Calculated properties

| Formula | Space group | System | Functional | Remark | Result |
|---|---|---|---|---|---|
| orthorhombic Tl₁₁Cd₂Rb₅ | Amm2 | r2SCAN structure, axes a < c < b | r2SCAN | - | Fermi velocity averaged over the Fermi surface 6.70 ×10⁵ m/s |
| H interstitial in amorphous Ga-Zn-O (Ga:Zn = 2:1) | - | mean over sites | r²SCAN + transition-state theory | a learned potential made the glass; not checked against measurements; in r2SCAN it would probably ionise first at some sites | log10(k/s⁻¹) of the lowest-barrier metal-to-metal H hop at 100 °C, q = -1 1.9; log10(k/s⁻¹) of the lowest-barrier metal-to-metal H hop at 250 °C, q = -1 5.0; log10(k/s⁻¹) of the lowest-barrier metal-to-metal H hop at 400 °C, q = -1 6.8 |
| amorphous mixed oxide of indium, gallium and zinc in the atomic proportions 1:3:6 | - | O atom (bonded to 2 In and 2 Zn; 3.04 Å from the defect) at an O vacancy (charge 0; the missing O was bonded to 4 Zn; nearest metals Zn at 1.6 Å, Zn at 1.7 Å, Zn at 1.8 Å, Zn at 1.9 Å and Zn at 2.7 Å) | r2SCAN | such values missed their lab check; a learned potential made the glass | C_Q(¹⁷O) 1.54 MHz; η (EFG) 0.69 |
| alpha-Al2O3 | R-3c | C on O's site next to interstitial H, charge +1, C1 symmetry | HSE06 at r²SCAN's lattice | - | d(C–H) at the defect 1.077 Å |
| W(110) with a terrace I coverage of 3.5 nm⁻² | - | etch step *WI + *I → WI2(g) (the W is an adatom, and takes I from the terrace), 1.13 nm² cell | r²SCAN+rVV10 | another form of the site takes a further ligand with no barrier; the open-shell product is less sure | ZPE(separated products) − ZPE(reactants) -0.04 eV |
| bare Mo(110) slab | - | surface Mo atom (bonded to 10 Mo, and to S of the adsorbate; level with the adsorbate-free surface's top heavy atom; one of 3 alike) beside reacted SOCl2 (split into S (on Mo), O (on Mo) and 2 × Cl (on Mo)), coverage 0.89 per nm² | r²SCAN+rVV10 | other products may be lower | shortest Mo–Mo bond length 2.65 Å; maximum Mo–Mo bond length 3.30 Å; Mo(surface)-S(adsorbate) bond distance 2.40 Å |
| Σ39 (752)[-111] symmetric tilt grain boundary in diamond-cubic Si | - | - | HSE06 | not checked against measurements | work of separation (W_sep) 2.77 J/m² |
| clean TiN(100) | - | reaction MoF6 → MoF6* (between the inhibitors) at a full inhibitor layer of ethanol (bound by EtOH → C2H5O* + ½ H2; 6.7 per nm²), 1.78 nm² cell, gas at 10 Pa | transition-state theory on rev-vdW-DF2//r²SCAN+rVV10 | not checked against measurements; each molecule is taken to wait as the bound ion; from a constrained structure, not a true saddle; its electronic state is in doubt; the adsorbed precursor is ionized, so this holds only at about one per cell; the product can fall back, so it assumes a further step that takes 1 s; the top may be a constrained point on the way into the layer; with estimated vibrations | log₁₀ of the net reaction rate per surface site (s⁻¹) at 250 °C, side reactions ignored -1.2; log₁₀ of the net reaction rate per surface site (s⁻¹) at 400 °C, side reactions ignored -3.8; log₁₀ of the net reaction rate per surface site (s⁻¹) at 550 °C, side reactions ignored -5.6 |
| amorphous GaZnO_x (Ga/Zn = 1/5) | - | Ga atom (neighbours O at 1.83, 1.84 and 1.90 Å; nearest metal Zn at 2.72 Å; 1.83 Å from the defect) with the most spin in its sphere at an O vacancy (charge +1; the missing O was bonded to 1 Ga and 3 Zn; nearest metals Ga at 1.8 Å, Zn at 2.3 Å, Zn at 2.3 Å, Zn at 2.4 Å and Zn at 3.5 Å) | r2SCAN | a learned potential made the glass; this form is never the stable one in HSE06 | s-like net spin within the atom's PAW radius 0.087 electrons; p-orbital spin population in the atom's PAW sphere 0.099 electrons; atomic d spin population ρ_d within the PAW radius 0.007 electrons |
| an O vacancy with added F near the interface of HfO2 on Si(001) | - | 0.3 Å into the amorphous HfO2 from interface 1, the upper (001) face of Si against HfO2 | r2SCAN | one site in one model; a metastable level in HSE06; the same calculation in HSE06 missed its lab check | E(0/-1) − E_V, with E_V of Si 0.51 eV |
| gaseous Co(thd)2 | - | thd: 2,2,6,6-tetramethyl-3,5-heptanedionato | PBE0-D3(BJ) | - | dipole moment μ 0.00 D; HOMO energy, E_HOMO -6.40 eV; calculated E_LUMO − E_HOMO 5.27 eV; E_ZPE 1484.4 kJ/mol; standard entropy S° at 298 K 826 J/(mol K); harmonic frequency of the strongest IR band 1618 1/cm |
| polar orthorhombic (Pca21) Hf0.5Zr0.5O2 with Mg on 3.12% of the cation sites and compensating vacancies on 1.56% of the O sites | - | (001) film at -1% biaxial strain, one quasi-random Zr16Hf15MgO63 cell, single domain, axis 1 the long one and 3 along the polarization as counted from fluorite | r²SCAN+rVV10 | not checked against measurements | stress-form piezoelectric constant (e33) -1.00 C/m2; stress-form piezoelectric constant (e31) -0.93 C/m2; stress-form piezoelectric constant (e32) -1.57 C/m2; stress-form piezoelectric constant (e15) -0.10 C/m2; stress-form piezoelectric constant (e24) 0.75 C/m2 |
| rutile TiO₂–SnO₂ with (110) superlattice ordering | - | 3 and 1 cation planes in turn, stress-free, space group P1 | r²SCAN+rVV10 | not checked against measurements; the rutile cell can't hold a distortion that may lower it | mean distance between titanium and its coordinating neighbours 1.958 Å; shortest bond distance involving titanium 1.863 Å; effective coordination number of Ti 5.7; maximum Ti displacement from the ideal position 0.17 Å; mean distance between tin and its coordinating neighbours 2.019 Å; shortest bond distance involving tin 1.994 Å |
| cubic hafnium carbide (HfC) | Fm3̄m | migration of the H interstitial, no tunneling | PBEsol + harmonic transition-state theory on rescaled r²SCAN geometries and vibrations | not checked against measurements; most of the impurity would be trapped at vacancies, so a measured diffusivity would be lower | log10 diffusivity (m²/s, T = 100 °C) -12.2; log10 diffusivity (m²/s, T = 400 °C) -9.9; log10 diffusivity (m²/s, T = 800 °C) -8.7; diffusion E_a (local Arrhenius slope, 400 °C) 0.40 eV; log10 D_0 (D_0 in m²/s, T = 400 °C) -6.9 |
| Al(CH₃CH(CH₂)CH₃)F* and F* formation from Al(CH₃CH(CH₂)CH₃)F₂* on the NiAl(110) surface terminated by aluminum and nickel | - | - | r²SCAN+rVV10//rev-vdW-DF2 | the same calculation in rev-vdW-DF2 missed its lab check; no saddle was found on the path; the top lies below the separated reactants or products | energy barrier of the proposed pathway from the adsorbed reactant 0.73 eV; apparent activation energy along the proposed path, relative to the reactant in the gas phase -1.47 eV |
| a-HfO₂ with an OH site density of 6.7 sites/nm² | - | reaction [C4H9O3P]H* + MoO2Cl2 → [C4H9O3P]MoO2Cl* + HCl at a full inhibitor layer of butylphosphonic acid (bound by BuPO3H2 + OH* → PC4H10O3* + H2O; 3.3 per nm²), 1.19 nm² cell | rev-vdW-DF2//r²SCAN+rVV10 | not checked against measurements; one patch of a glass that a learned potential made | final-state energy with products adsorbed, relative to reactants at infinite separation -0.14 eV |
| 4H-silicon carbide | - | Hᵢ-P(Si) complex, on the hexagonal site of Si, net spin 1 μB at charge +1 and 0 μB at charge 0, in a metastable form at charge +1 | HSE06 | one charge is never the lowest (negative U); such values missed their lab check | PL FWHM (0 K, electron capture, initial charge +1) 0.49 eV |
| near-interface oxygen vacancy in a-SiO₂/a-InGaZnO₄, structural model 2 | - | 5.7 Å into the amorphous SiO2 from interface 2, at a site bonded to 2 Si, Fermi level at the VBM of amorphous InGaZnO4, against O2 molecules | HISS | one site in one model; not converged with the cell's size; not checked against measurements | E^f (q = +1) 3.35 eV |
| hexagonal lanthanum oxide | - | V(O) center, charge +1, spin 1/2, on the O site with 6 La at a mean 2.73 Å, about D3d symmetry | r²SCAN on HSE06 geometries | - | total lanthanum spin population 0.74 electrons; total oxygen spin population 0.26 electrons |
| MoSi₂(101̄1) surface reaction SiH₂* → SiH* + H* (hexagonal crystal structure, Si-terminated slab) | - | - | harmonic transition-state theory on rev-vdW-DF2 | this method missed its lab check on barriers; no saddle was found on the path | log10(k_f/s⁻¹) at 200 °C 12.9; log10(k_f/s⁻¹) at 300 °C 13.0; log10(k_f/s⁻¹) at 400 °C 13.1; base-10 logarithm of the per-site reverse rate constant in s⁻¹ at 300 °C and unit coverages 8.6 |
| monoclinic zirconia | - | V(O)-N(O) complex, charge -1, on the O site with 4 Zr at 2.15 to 2.27 Å | r2SCAN | such values missed their lab check, which had only other elements | Zr 3d binding energy shift relative to defect-free bulk in the initial-state approximation (single atom 1.7 Å from the defect centre) -0.77 eV; Zr 3d binding energy shift relative to defect-free bulk in the initial-state approximation (single atom 1.8 Å from the defect centre) -0.97 eV; zirconium 3d initial-state core-level shift (CLS) in binding energy with respect to the pristine crystal, for the one atom with the lower value among 2 inequivalent types 2.9 Å from the center of the defect -0.60 eV; initial-state Zr 3d core-level shift (CLS, binding-energy scale) from pristine bulk for one atom in the shell 2.9 Å from the defect center, higher in value of the shell's 2 site classes -0.48 eV; initial-state E_B(defective) − E_B(pristine) for Zr 3d, averaged over 2 atoms 3.3 Å from the defect center -0.32 eV |
| a-SiO₂ with an OH site density of 4.1 sites/nm² | - | (ethylcyclopentadienyl)(pyrrolyl)ruthenium adsorbed on a full inhibitor layer of bis(dimethylamino)dimethylsilane (bound by SiMe2(NMe2)2 + H* → SiC4H12N* + C2H7N; 2.1 per nm²), less one molecule per cell,, 1.45 nm² cell | r²SCAN+rVV10 | one patch of a glass that a learned potential made; the reference layer relaxed to a lower form; the slab has a lower form | shortest adsorbate–surface N–H distance (N of the adsorbate, H of the surface) 1.73 Å; Ru height of the precursor above the pristine layer's top heavy atom 0.0 Å; q_Bader of the adsorbed molecule 0.06 e |
| SiO2 on the polar faces of GaN | - | N atom (bonded to 4 Ga at 1.92 to 1.99 Å; 2.4 Å from the defect's centre; 6.0 Å into the GaN from the interface at the N face (000-1) of GaN) at interstitial H (charge -1; 4.6 Å into the GaN from the interface at the N face (000-1) of GaN) in a stack | r²SCAN ΔSCF on HSE06 geometries | atoms' shifts narrowly missed their lab check; one small model of the interface | N 1s core-level shift relative to the mean binding energy inside defect-free GaN -0.53 eV |
| clean AlN(101̄0) surface | - | etch step *AlBr + HBr(g) → *AlBr-Br + H (on 1 N) (HBr splitting its H-Br bond; once the site has reacted with 1 HBr), 0.93 nm² cell | RPBE//r²SCAN+rVV10 | not checked against measurements; a barrierless path may exist; the product isn't quite the equation's | back-reaction barrier from an intermediate 2.39 eV |